Calculations on Mg2CoSe3 (Cm) with r²SCAN+rVV10 yield a theoretical density of 4.65 g/cm³, a decomposition energy (negative if stable) of 34 meV/atom and a N(EF) of 0.06 per eV per atom. Calculations on the (11-1) surface of LiTlBr4 (P21/c) with r²SCAN+rVV10 yield a surface energy σ of 0.22 J/m². Calculations on NiTi2Te5 (P-3m1, trigonal) with r²SCAN+rVV10 yield a theoretical density of 6.33 g/cm³, a decomposition energy (negative if stable) of 18 meV/atom, a cohesion energy of 4.07 eV atom⁻¹ and a N(EF) of 0.46 per eV per atom. With DFT-r2SCAN, we obtain for K2Ba(O2)2 (I4/mmm, tetragonal) a ΔEf of -0.41 eV atom⁻¹.